compound	case	functional	remark	⁶⁷Zn NMR quadrupolar coupling parameter C_Q [MHz]	asymmetry parameter η of the electric field gradient tensor
amorphous InGaZnO4 of low density (5.53 g/cm³)	Zn atom (bonded to 4 O; 3.33 Å from the defect) at an O vacancy holding one H (charge -1; as H on metal; the missing O was bonded to 3 In and 1 Ga; nearest metals Ga at 2.0 Å, In at 2.2 Å, In at 2.3 Å, In at 2.7 Å and In at 3.0 Å)	r²SCAN	such values missed their lab check; a learned potential made the glass; metals trap two of the electrons, and in HSE06 such forms are almost never as stable as charge +1	16.5	0.77